The etch step CF3I(g) → CF3 (on 2 Mg and 1 O) + I (on 2 Mg) (CF3I breaking its C-I bond) on pristine MgO(100) (1.41 nm² surface cell) was studied in r2SCAN+rVV10 (remark: charges from the smooth valence density), where its QTAIM charge of the reacting Mg atom in the transition state equals 1.67 e, its QTAIM charge of the reacting O atom in the transition state equals -1.32 e, its QTAIM charge of the reacting C atom in the transition state equals 1.92 e and its QTAIM charge of the reacting I atom in the transition state equals -0.36 e.